H at the Σ5 (210)[001] symmetric tilt grain boundary in fcc Rh (1.24 solute atoms per nm²) was studied in r2SCAN meta-GGA (remark: this method missed its lab check), where its segregation energy at the most favorable segregation site, referenced to the lowest-energy bulk Rh site (negative means segregation is favorable) equals -0.46 eV. Within harmonic free energies on r2SCAN+rVV10//rev-vdW-DF2, a layer of adsorbed PF3 on silicon-terminated Mo3Si (110) (in-plane cell area 1.35 nm²) (remark: not checked against measurements; rough, and ignores reactions) is found to have an equilibrium coverage at 200 °C and 10 Pa PF3 of 3.7 per nm², an equilibrium coverage at 300 °C and 10 Pa PF3 of 2.2 per nm² and an equilibrium coverage at 400 °C and 10 Pa PF3 of 0.0 per nm². Within transition-state theory on r2SCAN+rVV10, the reaction Mo(NtBu)2(NMe2)2 → Mo(NtBu)(NMe2)2* + NtBu* (Mo(NtBu)2(NMe2)2 = bis(tert-butylimido)bis(dimethylamido)molybdenum) at a full inhibitor layer of butanal (bound by butanal → C4H7O* + ½ H2; 4.0 per nm²) on bare W(110) (1.48 nm² cell, gas at 10 Pa) (remark: not checked against measurements; from a constrained structure, not a true saddle; its electronic state is in doubt; with estimated vibrations) is found to have a log₁₀ of the Arrhenius prefactor for the surface reaction starting from the adsorbed state, in s⁻¹, at 250 °C of 9.2 and a base-10 logarithm of the unimolecular rate constant from the adsorbed state in s⁻¹ at 250 °C of -54.6. dissociative ionization of gaseous InH2Cl into InHCl + H⁺ + 2 e⁻ by electron impact was studied in B2GP-PLYP-D3(BJ)//ωB97X-D3(BJ) (remark: not checked against measurements), where its thermodynamic threshold (T = 0 K) equals 16.40 eV. Within transition-state theory on r2SCAN+rVV10, tetrakis(dimethylamido)hafnium adsorbed on a full inhibitor layer of trichloro(propyl)silane (bound by Si(nPr)Cl3 → SiC3H7Cl2* + Cl*; 2.0 per nm²) on bare copper(111) (A = 1.48 nm² per cell) (remark: not checked against measurements; with estimated vibrations) is found to have a base-10 logarithm of the rate constant for desorption of the intact molecule in s⁻¹ at 150 °C of 11.6. Within HISS, Ir_Ga in CuAu-type In0.5Ga0.5As (total magnetic moment 0 μB for q = +2 and 1 μB for q = +1) (remark: this method missed its lab check) is found to have an ε(+2/+1) − Ev of 0.05 eV and an Ec − ε(+2/+1) of 0.90 eV. Within r2SCAN+rVV10, the etch step *HfF4 + *O + HF(g) + H2O(g) → *HfF4-F + *O-H + H2O(g) (HF splitting its H-F bond over HfF4 and O, with H2O as the proton's relay) on amorphous HfO2 with 6.7 F per nm² (at a site where one Hf atom starts bonded to O at 1.96, O at 2.03, O at 2.03, F at 2.16, F at 2.18, F at 2.25, F at 2.43 Å, 1.19 nm² cell) (remark: one patch of a glass that a learned potential made; one site of one small amorphous model; the saddle covers only a later part of the step; the surface is metastable, as it has a lower form) is found to have a ZPVE correction to the activation barrier from the adsorbed state of 0.04 eV and a ZPVE correction to the saddle-point energy relative to isolated reactants of 0.20 eV. An O atom (neighbours Ga at 1.90 Å (which has 4 O), Ga at 2.00 Å (4 O), Ga at 2.12 Å (4 O), Ga at 2.14 Å (5 O); 2.28 Å from the defect) at an O vacancy (charge 0; the missing O was bonded to 3 Ga; nearest metals Ga at 1.5 Å, Ga at 1.7 Å, Ga at 2.0 Å, Ga at 2.8 Å and Ga at 3.1 Å) in Ga2O3 (amorphous) (convolved with a 1 eV broadening function, energies calibrated on the observed peak of ZnO) was studied in LAK with a full core hole on r2SCAN geometries (remark: not checked against measurements; a learned potential made the glass), where its O K-edge XAS cross section at the maximum of the sole peak equals 1.37 Mb. Within ωB97M-V/SMD//B3LYP-D4 with no outer waters and a literature proton hydration energy, the aqueous equilibrium [Ru(H2O)6]³⁺ ⇌ [Ru(OH)(H2O)5]²⁺ + H⁺ (remark: this method missed its lab check; the method's mean absolute error on like measurements is 4.1 log units) is found to have a −log₁₀ Ka (T = 25 °C) of -7.1 and a standard free energy of reaction (ΔG°_r, 25 °C) of -40.7 kJ mol⁻¹. lutetium-doped wurtzite AlN (33.3% of cation sites) (cell relaxed to zero stress, single Al32Lu16N48 SQS, all units switched together via the layered hexagonal phase) was studied in r2SCAN+rVV10, where its mean displacement of the anion sublattice relative to the cation sublattice equals 1.100 Å and its average effective charge carried by an anion during switching equals -3.01 e. the reaction Al(CH3CH(CH2)CH3)(N(CH3)2)* → Al(CH3CH(CH2)CH3)* + N(CH3)2* on Al-terminated Al3Ta(110) was studied in rev-vdW-DF2 (remark: this method missed its lab check), where its Ea from the adsorbed reactant equals 0.98 eV. Within r2SCAN + SOC + Boltzmann transport with a constant relaxation time, Cs5Hg19 (space group I4/m, No. 87) (r2SCAN-optimized geometry) (remark: the same calculation in r2SCAN missed its lab check on Hall coefficients for a constant mean free path) is found to have an ordinary RH (B ∥ a, B → 0, 295 K) of -37.4 ×10⁻¹⁰ m³/C, a RH (ordinary, B → 0, B ∥ c, T = 295 K, negative if electron-like) of -21.4 ×10⁻¹⁰ m³/C and a directionally averaged low-field Hall coefficient R0 at T = 295 K of -32.1 ×10⁻¹⁰ m³/C.